Relaxed structures from a DFT study of O on S's site at the S core of the 30° Shockley partial in ZnS (F-43m)

They can include metastable forms and reference structures, such as a clean host or a free molecule. Learned potentials proposed many of the starting structures, and made any amorphous part.

The defect in the dipole's cell (OS287Zn288), relaxed in r2SCAN:
576
Lattice="20.4859 -18.6917 0.9476 19.2474 18.6917 -1.1336 0 0 15.2456" pbc="T T T"
Zn 12.669 9.671 -0.46
Zn 25.908 9.783 -0.525
S 12.693 12.033 -0.46
S 25.917 12.093 -0.485
S 21.551 5.833 -0.362
Zn 17.083 6.553 -0.363
Zn 23.73 6.643 -0.422
S 17.094 8.903 -0.398
S 23.719 8.963 -0.441
Zn 19.294 9.699 -0.393
S 19.317 12.037 -0.375
Zn 14.913 12.794 -0.388
Zn 21.522 12.841 -0.403
Zn 21.601 3.505 -0.277
S 21.563 15.171 -0.339
Zn 17.187 15.934 -0.302
S 24.02 -0.403 -0.074
Zn 19.588 0.383 -0.088
Zn 26.147 0.441 -0.105
Zn 12.689 0.197 -0.027
S 22.005 -3.502 0.094
Zn 17.55 -2.731 0.097
Zn 24.196 -2.742 0.116
S 15.383 -3.517 0.175
S 28.751 -3.447 0.221
Zn 28.737 -5.836 0.309
O 11.009 -0.624 0.281
S 13.26 -6.637 0.365
Zn 11.035 -2.522 0.428
Zn 30.991 -2.78 0.541
Zn 8.878 -5.791 0.56
S 8.879 -3.49 0.645
S 35.446 -3.548 0.627
Zn 4.531 -2.711 0.743
S 4.617 -0.38 0.838
S 31.179 -0.401 0.81
S 37.78 -0.415 0.756
Zn 35.613 0.382 0.803
Zn 9.404 0.181 0.935
Zn 2.453 0.406 0.907
S 35.75 2.711 0.984
Zn 4.852 3.505 1.089
Zn 31.469 3.605 1.115
S 9.37 2.598 1.201
S 31.445 5.898 1.184
Zn 29.253 0.628 1.317
S 29.253 2.872 1.349
Zn 7.128 6.582 1.25
S 11.564 5.756 1.411
Zn 27.018 6.694 1.356
S 27.012 8.996 1.369
Zn 24.818 12.871 1.43
Zn 11.575 3.376 1.462
S 18.232 5.812 1.549
S 24.851 5.858 1.48
Zn 13.768 6.536 1.492
Zn 20.421 6.602 1.54
S 13.778 8.897 1.452
S 20.411 8.934 1.511
Zn 15.984 9.675 1.504
Zn 22.605 9.737 1.47
S 16.011 12.024 1.517
S 22.615 12.061 1.495
Zn 18.222 12.813 1.533
S 16.094 2.693 1.601
S 22.73 2.717 1.637
Zn 18.277 3.474 1.63
Zn 24.879 3.545 1.557
S 18.269 15.153 1.597
Zn 20.485 15.959 1.574
S 14.099 -0.426 1.848
S 20.723 -0.4 1.83
S 27.323 -0.386 1.829
Zn 16.247 0.357 1.802
Zn 22.884 0.393 1.814
S 23.098 -15.948 2.023
S 18.684 -3.507 2.009
S 25.357 -3.49 2.041
Zn 20.864 -2.731 1.987
Zn 18.714 -15.175 2.059
S 18.764 -12.844 2.129
S 25.38 -12.837 2.114
Zn 20.974 -12.055 2.101
S 20.987 -9.718 2.122
Zn 23.193 -8.947 2.127
S 23.185 -6.602 2.093
Zn 18.741 -5.834 2.094
Zn 25.39 -5.847 2.13
Zn 27.564 -2.755 2.089
Zn 14.251 -2.728 2.084
Zn 14.41 -12.034 2.213
S 27.624 -9.743 2.192
Zn 16.583 -8.935 2.169
S 16.554 -6.617 2.153
S 29.85 -6.614 2.232
S 14.388 -9.727 2.252
Zn 29.838 -8.99 2.282
Zn 12.151 -5.84 2.272
S 12.109 -3.557 2.254
Zn 9.968 -8.922 2.394
S 9.953 -6.622 2.446
Zn 32.076 -5.89 2.388
S 32.114 -3.524 2.449
Zn 34.357 -2.775 2.535
S 5.589 -3.506 2.637
Zn 7.798 -2.68 2.568
S 7.887 -0.379 2.688
S 34.486 -0.425 2.698
Zn 5.751 0.399 2.742
Zn 32.356 0.427 2.738
Zn 38.894 0.39 2.669
S 1.333 -0.393 2.803
Zn 34.699 3.525 2.899
S 5.949 2.74 2.993
S 32.483 2.736 3.003
Zn 8.23 3.398 3.079
Zn 30.347 6.684 3.105
S 8.229 5.782 3.153
Zn 28.115 3.641 3.267
S 28.14 5.926 3.25
Zn 10.447 6.536 3.3
S 10.456 8.912 3.252
Zn 12.669 9.67 3.35
Zn 25.901 9.767 3.286
S 25.897 12.074 3.326
S 12.766 2.667 3.409
S 14.91 5.802 3.412
S 21.549 5.831 3.448
Zn 17.107 6.577 3.449
Zn 23.727 6.637 3.389
S 17.101 8.92 3.414
S 23.712 8.956 3.37
Zn 19.302 9.708 3.418
S 12.693 12.032 3.351
S 19.318 12.044 3.436
Zn 14.913 12.794 3.422
Zn 21.523 12.845 3.407
S 19.429 2.712 3.549
S 26.004 2.746 3.468
Zn 14.95 3.451 3.493
Zn 21.601 3.504 3.533
S 21.558 15.175 3.472
Zn 17.186 15.934 3.508
S 10.935 -0.535 3.702
S 17.417 -0.4 3.726
S 24.019 -0.403 3.737
Zn 19.583 0.383 3.716
Zn 26.147 0.44 3.706
Zn 13.001 0.323 3.78
Zn 22.008 -15.171 3.931
S 22.004 -3.501 3.906
Zn 17.552 -2.724 3.906
Zn 24.195 -2.742 3.927
S 19.787 -15.965 3.957
S 22.065 -12.831 4.002
Zn 17.683 -12.052 4.042
Zn 24.284 -12.062 4.017
S 24.303 -9.712 4.035
Zn 19.881 -8.942 4.029
S 19.861 -6.61 4.002
S 26.525 -6.596 4.046
Zn 22.056 -5.84 3.992
S 15.387 -3.518 3.987
S 28.751 -3.446 4.032
S 15.477 -12.847 4.109
S 17.681 -9.726 4.071
Zn 26.52 -8.96 4.088
Zn 15.436 -5.832 4.061
Zn 28.737 -5.835 4.12
Zn 13.284 -8.943 4.167
S 13.258 -6.642 4.169
Zn 11.04 -2.729 4.204
S 11.078 -9.708 4.284
Zn 8.855 -5.831 4.368
S 35.446 -3.548 4.438
Zn 30.992 -2.78 4.352
S 8.842 -3.538 4.451
Zn 4.524 -2.705 4.552
S 4.606 -0.373 4.644
S 31.18 -0.401 4.622
S 37.779 -0.414 4.567
Zn 35.612 0.383 4.614
Zn 9.109 0.307 4.729
Zn 2.442 0.408 4.717
S 35.748 2.712 4.796
Zn 4.846 3.512 4.894
Zn 31.469 3.604 4.926
S 9.329 2.67 5.022
S 31.445 5.897 4.995
Zn 7.129 6.58 5.047
Zn 29.252 0.627 5.129
S 29.253 2.871 5.16
S 11.562 5.758 5.224
Zn 27.018 6.69 5.168
S 27.011 8.991 5.181
Zn 24.813 12.871 5.241
Zn 11.575 3.367 5.269
S 24.85 5.857 5.291
Zn 13.765 6.542 5.305
S 13.777 8.903 5.264
S 20.413 8.938 5.323
Zn 15.985 9.679 5.316
Zn 22.607 9.738 5.282
S 16.011 12.028 5.329
S 22.612 12.062 5.307
Zn 18.221 12.815 5.345
S 16.118 2.707 5.419
S 22.73 2.717 5.448
Zn 18.298 3.485 5.446
Zn 24.879 3.543 5.368
S 18.241 5.821 5.362
Zn 20.43 6.607 5.353
S 18.266 15.155 5.409
Zn 20.482 15.961 5.387
S 20.72 -0.399 5.638
S 27.321 -0.385 5.641
Zn 16.309 0.372 5.631
Zn 22.883 0.393 5.624
S 14.164 -0.411 5.699
S 23.093 -15.946 5.833
S 18.682 -3.504 5.82
Zn 20.863 -2.73 5.799
Zn 18.713 -15.174 5.869
S 18.763 -12.843 5.941
S 25.379 -12.832 5.923
Zn 20.973 -12.054 5.911
S 20.986 -9.717 5.934
Zn 23.193 -8.946 5.937
S 23.184 -6.601 5.904
Zn 18.739 -5.832 5.905
Zn 25.389 -5.846 5.94
S 25.355 -3.489 5.852
Zn 27.563 -2.755 5.9
Zn 14.257 -2.727 5.887
Zn 14.41 -12.035 6.026
S 27.625 -9.744 5.999
Zn 16.583 -8.935 5.982
S 16.552 -6.616 5.966
S 29.851 -6.613 6.042
S 14.388 -9.727 6.064
Zn 29.839 -8.989 6.092
Zn 12.158 -5.863 6.088
S 12.122 -3.578 6.08
Zn 9.969 -8.93 6.205
Zn 32.077 -5.889 6.199
S 9.954 -6.631 6.255
S 32.115 -3.523 6.26
Zn 34.358 -2.774 6.347
S 5.582 -3.505 6.447
Zn 7.798 -2.693 6.373
S 7.839 -0.385 6.542
S 34.489 -0.424 6.51
Zn 38.89 0.391 6.481
S 1.329 -0.391 6.617
Zn 5.709 0.408 6.566
Zn 32.358 0.427 6.551
Zn 34.7 3.528 6.713
S 5.932 2.747 6.806
S 32.484 2.737 6.816
Zn 8.201 3.442 6.904
Zn 30.347 6.681 6.917
S 8.221 5.812 6.969
Zn 28.114 3.639 7.079
S 28.14 5.924 7.062
Zn 10.448 6.544 7.11
S 10.457 8.919 7.064
Zn 25.902 9.767 7.097
S 25.897 12.074 7.135
S 12.765 2.671 7.219
S 14.91 5.804 7.223
Zn 23.731 6.638 7.201
S 17.101 8.922 7.225
S 23.713 8.956 7.182
Zn 12.67 9.675 7.162
Zn 19.302 9.709 7.23
S 12.694 12.037 7.163
S 19.317 12.044 7.248
Zn 14.915 12.797 7.235
Zn 21.521 12.845 7.22
S 26.003 2.745 7.28
Zn 14.952 3.454 7.302
Zn 21.608 3.507 7.347
S 21.553 5.833 7.261
Zn 17.107 6.579 7.26
S 21.555 15.175 7.284
Zn 17.188 15.936 7.323
S 19.438 2.715 7.366
S 10.94 -0.541 7.535
S 24.015 -0.402 7.55
Zn 19.602 0.386 7.536
Zn 26.144 0.44 7.518
S 17.44 -0.398 7.556
Zn 12.995 0.335 7.601
Zn 22.004 -15.169 7.741
S 22.002 -3.5 7.718
Zn 17.554 -2.725 7.72
Zn 24.194 -2.742 7.739
S 19.785 -15.965 7.768
S 22.065 -12.83 7.813
Zn 24.284 -12.059 7.828
S 24.305 -9.71 7.845
Zn 19.88 -8.941 7.841
S 19.858 -6.608 7.815
Zn 22.055 -5.84 7.804
S 15.386 -3.513 7.8
S 28.751 -3.446 7.843
S 15.477 -12.844 7.924
Zn 17.683 -12.051 7.855
S 17.68 -9.725 7.884
Zn 26.522 -8.959 7.895
S 26.526 -6.595 7.856
Zn 15.436 -5.829 7.875
Zn 28.738 -5.835 7.931
Zn 13.286 -8.948 7.982
S 13.261 -6.647 7.99
Zn 11.035 -2.731 8.024
S 11.078 -9.711 8.097
Zn 8.856 -5.837 8.176
Zn 30.992 -2.78 8.164
S 8.84 -3.541 8.258
S 35.448 -3.546 8.251
Zn 4.52 -2.707 8.364
S 31.18 -0.401 8.433
S 37.785 -0.413 8.384
Zn 35.617 0.382 8.428
S 4.59 -0.374 8.471
Zn 9.125 0.327 8.547
Zn 2.429 0.41 8.536
S 35.751 2.712 8.607
Zn 4.834 3.518 8.708
Zn 31.469 3.606 8.739
S 9.322 2.686 8.827
S 31.445 5.9 8.809
Zn 29.252 0.628 8.941
Zn 7.121 6.597 8.865
S 29.254 2.872 8.973
S 11.56 5.764 9.034
Zn 27.018 6.69 8.98
S 27.011 8.991 8.992
Zn 11.571 3.376 9.078
S 24.851 5.857 9.104
Zn 13.765 6.545 9.116
S 13.778 8.906 9.076
S 20.413 8.939 9.135
Zn 15.986 9.681 9.128
Zn 22.607 9.739 9.093
S 16.012 12.029 9.142
S 22.613 12.063 9.118
Zn 24.814 12.871 9.052
S 16.116 2.708 9.231
Zn 24.88 3.543 9.182
S 18.24 5.822 9.173
Zn 20.429 6.608 9.165
Zn 18.224 12.816 9.158
S 18.271 15.156 9.222
Zn 20.488 15.962 9.203
S 22.73 2.717 9.263
Zn 18.297 3.486 9.258
Zn 22.883 0.393 9.441
S 14.165 -0.408 9.516
S 20.719 -0.398 9.463
S 27.322 -0.385 9.451
Zn 16.311 0.374 9.451
S 23.086 -15.945 9.645
S 18.681 -3.502 9.637
Zn 20.862 -2.73 9.613
Zn 18.716 -15.175 9.683
S 25.376 -12.827 9.736
Zn 20.976 -12.056 9.724
S 20.988 -9.718 9.745
Zn 23.195 -8.947 9.75
S 23.186 -6.602 9.715
Zn 18.738 -5.83 9.719
S 25.356 -3.491 9.663
Zn 27.564 -2.755 9.711
Zn 14.257 -2.725 9.703
S 18.766 -12.844 9.753
Zn 14.408 -12.028 9.841
S 27.623 -9.732 9.812
Zn 16.581 -8.932 9.795
S 16.549 -6.612 9.781
Zn 25.391 -5.848 9.752
S 14.384 -9.719 9.886
Zn 29.84 -8.986 9.905
S 29.852 -6.611 9.855
Zn 12.157 -5.862 9.906
S 12.121 -3.576 9.898
Zn 9.969 -8.932 10.016
Zn 32.078 -5.888 10.012
S 9.954 -6.633 10.065
S 32.115 -3.522 10.072
Zn 34.358 -2.774 10.159
Zn 7.799 -2.697 10.181
S 5.584 -3.504 10.256
S 7.841 -0.383 10.346
S 34.488 -0.424 10.321
Zn 38.901 0.39 10.301
S 1.343 -0.391 10.447
Zn 5.708 0.411 10.381
Zn 32.358 0.427 10.361
Zn 34.701 3.526 10.523
S 5.929 2.749 10.614
S 32.484 2.737 10.627
Zn 8.192 3.457 10.709
Zn 30.348 6.689 10.73
S 8.218 5.821 10.78
Zn 28.115 3.643 10.891
S 28.141 5.929 10.875
Zn 10.447 6.544 10.923
S 10.456 8.919 10.877
Zn 25.901 9.765 10.908
S 25.896 12.073 10.946
S 12.758 2.675 11.027
S 14.908 5.804 11.034
Zn 23.728 6.637 11.013
S 17.102 8.921 11.037
S 23.712 8.956 10.994
Zn 12.67 9.673 10.976
Zn 19.303 9.709 11.042
S 12.694 12.035 10.975
Zn 14.914 12.795 11.047
Zn 21.527 12.846 11.033
S 26.005 2.746 11.092
Zn 14.946 3.455 11.111
S 21.549 5.831 11.074
Zn 17.106 6.578 11.072
S 19.321 12.045 11.06
S 21.568 15.177 11.098
Zn 17.188 15.934 11.134
S 19.429 2.712 11.181
Zn 21.601 3.504 11.16
Zn 26.148 0.441 11.329
S 10.95 -0.534 11.425
S 17.414 -0.397 11.39
S 24.02 -0.403 11.362
Zn 13.005 0.342 11.412
Zn 19.582 0.383 11.356
S 22.005 -3.502 11.529
Zn 17.55 -2.722 11.536
S 19.789 -15.966 11.582
Zn 22.008 -15.171 11.56
S 22.067 -12.832 11.628
Zn 24.286 -12.062 11.647
S 19.862 -6.61 11.624
Zn 22.057 -5.841 11.614
S 15.38 -3.51 11.617
Zn 24.196 -2.742 11.55
S 15.479 -12.846 11.733
Zn 17.684 -12.052 11.665
S 17.682 -9.726 11.693
S 24.305 -9.713 11.66
Zn 26.522 -8.96 11.714
Zn 19.882 -8.943 11.651
S 26.526 -6.596 11.67
Zn 15.432 -5.825 11.691
Zn 28.738 -5.835 11.743
S 28.751 -3.446 11.655
Zn 13.28 -8.925 11.803
S 13.248 -6.619 11.824
Zn 11.033 -2.736 11.835
S 11.077 -9.702 11.912
Zn 8.855 -5.842 11.985
Zn 30.992 -2.78 11.975
S 8.841 -3.548 12.061
S 35.447 -3.547 12.062
Zn 4.535 -2.703 12.181
S 31.18 -0.401 12.244
S 37.781 -0.415 12.193
Zn 35.614 0.382 12.238
S 4.643 -0.371 12.313
Zn 9.088 0.345 12.318
Zn 2.47 0.404 12.362
S 35.75 2.711 12.418
Zn 4.851 3.506 12.534
Zn 31.47 3.606 12.549
S 9.309 2.692 12.624
S 31.446 5.899 12.619
Zn 7.128 6.582 12.692
Zn 29.253 0.628 12.752
S 29.254 2.873 12.784
S 11.557 5.756 12.846
Zn 27.019 6.697 12.792
S 27.014 8.999 12.805
Zn 11.558 3.366 12.89
S 24.852 5.86 12.915
Zn 13.762 6.534 12.931
S 13.777 8.897 12.889
S 20.412 8.935 12.947
Zn 15.984 9.675 12.941
Zn 22.607 9.739 12.906
S 22.619 12.064 12.931
Zn 24.822 12.874 12.866
S 16.093 2.696 13.043
Zn 24.88 3.546 12.993
S 18.232 5.813 12.985
Zn 20.422 6.603 12.977
S 16.011 12.024 12.953
Zn 18.222 12.813 12.969
S 18.27 15.153 13.033
Zn 20.487 15.958 13.012
S 22.731 2.717 13.073
Zn 18.278 3.475 13.072
Zn 22.885 0.394 13.25
S 20.723 -0.401 13.269
S 27.323 -0.385 13.264
Zn 16.247 0.362 13.285
S 18.684 -3.507 13.444
Zn 20.864 -2.732 13.423
S 14.086 -0.408 13.373
S 23.099 -15.948 13.461
Zn 18.715 -15.175 13.494
Zn 20.975 -12.055 13.536
S 23.186 -6.602 13.527
Zn 18.741 -5.834 13.528
S 25.357 -3.49 13.475
Zn 27.564 -2.755 13.523
Zn 14.248 -2.719 13.514
S 18.765 -12.844 13.564
S 25.381 -12.836 13.554
Zn 14.41 -12.032 13.648
S 20.988 -9.718 13.556
S 27.624 -9.742 13.629
Zn 16.584 -8.934 13.604
Zn 23.194 -8.947 13.561
S 16.554 -6.616 13.588
Zn 25.39 -5.847 13.564
S 14.389 -9.725 13.689
Zn 29.838 -8.988 13.717
S 29.851 -6.613 13.666
Zn 12.14 -5.801 13.742
Zn 9.971 -8.915 13.832
Zn 32.076 -5.889 13.823
S 12.09 -3.503 13.754
S 9.953 -6.614 13.882
S 32.114 -3.523 13.883
Zn 34.357 -2.775 13.97
Zn 7.823 -2.699 13.994
S 5.604 -3.5 14.07
S 34.487 -0.425 14.132
Zn 38.895 0.39 14.106
S 1.334 -0.395 14.245
S 7.986 -0.397 14.203
Zn 5.825 0.386 14.226
Zn 32.357 0.427 14.172
Zn 34.7 3.525 14.334
S 5.959 2.733 14.435
S 32.484 2.736 14.438
Zn 30.347 6.687 14.54
Zn 8.229 3.411 14.556
S 8.228 5.79 14.603
Zn 28.115 3.643 14.702
S 28.141 5.928 14.685
Zn 10.448 6.539 14.736
S 10.456 8.914 14.688
S 12.689 2.579 14.835
S 14.886 5.757 14.845
S 26.005 2.746 14.903
Zn 14.886 3.387 14.923
S 19.429 2.711 14.987
S 17.426 -0.406 15.179
S 19.789 -15.966 15.393
Zn 22.009 -15.172 15.369
S 22.065 -12.832 15.438
S 19.862 -6.611 15.436
Zn 22.057 -5.841 15.426
S 15.478 -12.847 15.543
Zn 17.684 -12.052 15.476
Zn 24.284 -12.062 15.456
S 17.682 -9.727 15.504
S 24.304 -9.713 15.471
Zn 26.521 -8.961 15.525
Zn 19.882 -8.943 15.463
S 26.526 -6.597 15.481
Zn 15.438 -5.828 15.497
Zn 13.284 -8.939 15.602
S 11.078 -9.705 15.721
